| Compound | Symmetry | Theory | Result |
|---|---|---|---|
| CaFe(NO)(CN)₅·4H₂O | P1̄ | r2SCAN + SOC | SOC-induced valence-band spin splitting 0.00 meV; k-linear spin-splitting coefficient of the valence band 0.00 eV Å; conduction-band spin splitting 0.00 meV; spin-splitting coefficient α for conduction electrons 0.00 eV Å |
| C₁₆H₁₂BF₄FeNO₂ | P1̄ | r2SCAN + SOC | SOC-induced valence-band spin splitting 0.00 meV; k-linear spin-splitting coefficient of the valence band 0.00 eV Å; conduction-band spin splitting 0.00 meV; spin-splitting coefficient α for conduction electrons 0.00 eV Å |
| Cs2ZnTeS | P21/m | r2SCAN + SOC | SOC-induced valence-band spin splitting 0.00 meV; k-linear spin-splitting coefficient of the valence band 0.00 eV Å; conduction-band spin splitting 0.00 meV; spin-splitting coefficient α for conduction electrons 0.00 eV Å |
| RbTlBeBr₄ | P2₁/m | r2SCAN + SOC | SOC-induced valence-band spin splitting 0.00 meV; k-linear spin-splitting coefficient of the valence band 0.00 eV Å; conduction-band spin splitting 0.00 meV; spin-splitting coefficient α for conduction electrons 0.00 eV Å |
| high quartz (SiO₂) | - | r2SCAN + SOC | SOC-induced valence-band spin splitting 12 meV; conduction-band spin splitting 0.00 meV |
| Ba₂WN₃ | P1̄ | r2SCAN + SOC | SOC-induced valence-band spin splitting 0.00 meV; k-linear spin-splitting coefficient of the valence band 0.00 eV Å; conduction-band spin splitting 0.00 meV; spin-splitting coefficient α for conduction electrons 0.00 eV Å |
| NaLiTlSb | F4̄3m | r2SCAN + SOC | SOC-induced valence-band spin splitting 29 meV; k-linear spin-splitting coefficient of the valence band 1.6 eV Å; conduction-band spin splitting 41 meV; spin-splitting coefficient α for conduction electrons 2.1 eV Å |
| colquiriite LiCaAlF₆ | - | r2SCAN + SOC | SOC-induced valence-band spin splitting 0.00 meV; k-linear spin-splitting coefficient of the valence band 0.00 eV Å; conduction-band spin splitting 0.00 meV; spin-splitting coefficient α for conduction electrons 0.00 eV Å |
| TaCl₄F | I4̄ | r2SCAN + SOC | SOC-induced valence-band spin splitting 19 meV; conduction-band spin splitting 0.00 meV |
| UO₂(SeO₃) | P2₁/m | r2SCAN + SOC | SOC-induced valence-band spin splitting 0.00 meV; k-linear spin-splitting coefficient of the valence band 0.00 eV Å; conduction-band spin splitting 0.00 meV; spin-splitting coefficient α for conduction electrons 0.00 eV Å |
| KTl2InBr6 | R-3 | r2SCAN + SOC | SOC-induced valence-band spin splitting 0.00 meV; k-linear spin-splitting coefficient of the valence band 0.00 eV Å; conduction-band spin splitting 0.00 meV; spin-splitting coefficient α for conduction electrons 0.00 eV Å |
| K₃Na₂SnP₃ | Cmce | r2SCAN + SOC | SOC-induced valence-band spin splitting 0.00 meV; k-linear spin-splitting coefficient of the valence band 0.00 eV Å; conduction-band spin splitting 0.00 meV; spin-splitting coefficient α for conduction electrons 0.00 eV Å |
| TlCeNbO₅ | C2/c | r2SCAN + SOC | SOC-induced valence-band spin splitting 0.00 meV; k-linear spin-splitting coefficient of the valence band 0.00 eV Å; conduction-band spin splitting 0.00 meV; spin-splitting coefficient α for conduction electrons 0.00 eV Å |
| AcGaWO₆ | P312 | r2SCAN + SOC | SOC-induced valence-band spin splitting 170 meV; conduction-band spin splitting 3 meV; spin-splitting coefficient α for conduction electrons 0.12 eV Å |
| ZnAs₂ | I4₁22 | r2SCAN + SOC | SOC-induced valence-band spin splitting 0.00 meV; conduction-band spin splitting 0.00 meV; spin-splitting coefficient α for conduction electrons 0.10 eV Å |
| Fr₂Zn₂S₃ | C2/m | r2SCAN + SOC | SOC-induced valence-band spin splitting 0.00 meV; k-linear spin-splitting coefficient of the valence band 0.00 eV Å; conduction-band spin splitting 0.00 meV; spin-splitting coefficient α for conduction electrons 0.00 eV Å |
| Cs4K3NaCl8 | R-3m | r2SCAN + SOC | SOC-induced valence-band spin splitting 0.00 meV; k-linear spin-splitting coefficient of the valence band 0.00 eV Å; conduction-band spin splitting 0.00 meV; spin-splitting coefficient α for conduction electrons 0.00 eV Å |
| KBe₂PH₂ | Cmcm | r2SCAN + SOC | SOC-induced valence-band spin splitting 0.00 meV; k-linear spin-splitting coefficient of the valence band 0.00 eV Å; conduction-band spin splitting 0.00 meV; spin-splitting coefficient α for conduction electrons 0.00 eV Å |
| NaBaScBr6 | P-31c | r2SCAN + SOC | SOC-induced valence-band spin splitting 0.00 meV; k-linear spin-splitting coefficient of the valence band 0.00 eV Å; conduction-band spin splitting 0.00 meV; spin-splitting coefficient α for conduction electrons 0.00 eV Å |
| monoclinic Na4P4O12·4H2O | P21/c | r2SCAN + SOC | SOC-induced valence-band spin splitting 0.00 meV; k-linear spin-splitting coefficient of the valence band 0.00 eV Å; conduction-band spin splitting 0.00 meV; spin-splitting coefficient α for conduction electrons 0.00 eV Å |
| W₃Te₂Se₄ | P3m1 | r2SCAN + SOC | SOC-induced valence-band spin splitting 420 meV; conduction-band spin splitting 5 meV |
| Fr₃RbSe₂ | P4̄m2 | r2SCAN + SOC | SOC-induced valence-band spin splitting 2 meV; k-linear spin-splitting coefficient of the valence band 0.06 eV Å; conduction-band spin splitting 0.00 meV |
| Al₂Te₂IBr | Cm | r2SCAN + SOC | SOC-induced valence-band spin splitting 14 meV; k-linear spin-splitting coefficient of the valence band 0.33 eV Å; conduction-band spin splitting 0.00 meV |
| Rb₂SrBe₂H₈ | R3̄m | r2SCAN + SOC | SOC-induced valence-band spin splitting 0.00 meV; k-linear spin-splitting coefficient of the valence band 0.00 eV Å; conduction-band spin splitting 0.00 meV; spin-splitting coefficient α for conduction electrons 0.00 eV Å |
| CsYHgSe₃ | Cmcm | r2SCAN + SOC | SOC-induced valence-band spin splitting 0.00 meV; k-linear spin-splitting coefficient of the valence band 0.00 eV Å; conduction-band spin splitting 0.00 meV; spin-splitting coefficient α for conduction electrons 0.00 eV Å |
| TlV₃O₈ | P2₁/m | r2SCAN + SOC | SOC-induced valence-band spin splitting 0.00 meV; k-linear spin-splitting coefficient of the valence band 0.00 eV Å; conduction-band spin splitting 0.00 meV; spin-splitting coefficient α for conduction electrons 0.00 eV Å |
| CaPd₃Ti₄O₁₂ | Im3̄ | r2SCAN + SOC | SOC-induced valence-band spin splitting 0.00 meV; k-linear spin-splitting coefficient of the valence band 0.00 eV Å; split-off gap in the conduction band 0.028 eV; conduction-band spin splitting 0.00 meV; spin-splitting coefficient α for conduction electrons 0.00 eV Å |
| FrAsP2O8 | P-3 | r2SCAN + SOC | SOC-induced valence-band spin splitting 0.00 meV; k-linear spin-splitting coefficient of the valence band 0.00 eV Å; conduction-band spin splitting 0.00 meV; spin-splitting coefficient α for conduction electrons 0.00 eV Å |
| CaIn₂F₈ | C2/m | r2SCAN + SOC | SOC-induced valence-band spin splitting 0.00 meV; k-linear spin-splitting coefficient of the valence band 0.00 eV Å; conduction-band spin splitting 0.00 meV; spin-splitting coefficient α for conduction electrons 0.00 eV Å |
| YNb3Se6 | P63/mcm | r2SCAN + SOC | SOC-induced valence-band spin splitting 0.00 meV; k-linear spin-splitting coefficient of the valence band 0.00 eV Å; conduction-band spin splitting 0.00 meV; spin-splitting coefficient α for conduction electrons 0.00 eV Å |
| TlAg₂GaS₄ | I4̄ | r2SCAN + SOC | SOC-induced valence-band spin splitting 16 meV; k-linear spin-splitting coefficient of the valence band 0.20 eV Å; conduction-band spin splitting 0.00 meV; spin-splitting coefficient α for conduction electrons 0.12 eV Å |
| ZnVAsO6 | P-31c | r2SCAN + SOC | SOC-induced valence-band spin splitting 0.00 meV; k-linear spin-splitting coefficient of the valence band 0.00 eV Å; conduction-band spin splitting 0.00 meV; spin-splitting coefficient α for conduction electrons 0.00 eV Å |